ZrSi2-type hafnium disilicide, (010) biaxial strain, ε = +0.5% by r2SCAN+rVV10+SOC → density of states within about 0.2 eV of the Fermi energy 0.227 states/eV per atom, strain energy per atom 0.760 meV per atom, average of the two in-plane principal stresses (tension taken as positive) 1.572 GPa
Cu2HgPbS4 [I-42m, #121], under an applied pressure of 3 GPa by r²SCAN → density of states within about 0.2 eV of the Fermi energy 0.198 states/eV per atom
V2Nb2CN3 [P4mm, #99], lattice fixed to that of Ti2Nb2CN3 by HSE → density of states within about 0.2 eV of the Fermi energy 0.554 states/eV per atom
CdGeSe2 [P4/mmm, #123] by r²SCAN → density of states within about 0.2 eV of the Fermi energy 0.069 states/eV per atom